Q: What does PET-OMAD-S (machine-learned potential) give for Cu1 Ta3 (Cmmm)?
A: The energy of formation is 0.07 eV per atom.

Task: estimate the PBEsol result for Pd7 Ti1 (I4/mmm).
Answer: energy of formation -0.39 eV per atom

Q: What does revTPSS give for Cu1 Ir2 Ti1 (I4/mmm) (remark: doubtful: it includes the strain energy of another functional's geometry)?
A: The energy of formation is -0.44 eV per atom.

Q: What does PBEsol give for As4 Ti1 V3 Zr4 (C2/m)?
A: The energy of formation is -0.96 eV per atom.